With r²SCAN, we obtain for YSc2Ir (#62) a QTAIM atomic charge q(Ir) of -3.36 e.